DFT results

When the (101) BiCdNa surface (Pnma, #62) is calculated with r2SCAN+rVV10, the surface energy is 0.5 J/m2.

We ran r²SCAN on AlN2Zr3 (P6_3/mmc, #194) and found that its smallest principal value of the plasma frequency tensor is 2.50 eV, its maximum plasma frequency over all directions is 2.81 eV, its ωp,a is 2.81 eV, its ħω_p,b is 2.81 eV, its plasma frequency ωp along c is 2.50 eV and its rms electron velocity at the Fermi level is 3.31 10⁵ m/s.